Calculated properties

SevenNet-0 (machine-learned potential) run on alpha-PbO2-type GeO₂ (Pbcn), H-on-O substitution (H_O), 1-in-16 replacement finished: energy of substitution = 3.56 eV